## HfNbTaTiC4 in P-1
DFT-LDA results
remark: doubtful: it includes the strain energy of another functional's geometry
energy of mixing from HfNbTi2C4 and HfNbTa2C4 in the C2/m structure: -16.96 meV/atom

## triclinic Hf$_2$Nb$_2$Ta$_3$TiC$_8$ in P1
HSE06 hybrid DFT results
remark: doubtful: it includes the strain energy of another functional's geometry
energy of mixing from HfNbTi2C4 and HfNbTa2C4 in the C2/m structure: -10.79 meV/atom